{"compound": "Lu2SbTe", "space_group": "C2/m", "method": "r²SCAN+D3(BJ)-ATM", "density of states within about 0.4 eV of the Fermi energy [states/eV per atom]": 0.365}
{"compound": "ZnAlPSe", "space_group": "R3m", "system": "+1.6% biaxial strain in the (0001) plane", "method": "PBEsol", "cell volume per atom [Å³ per atom]": 21.7}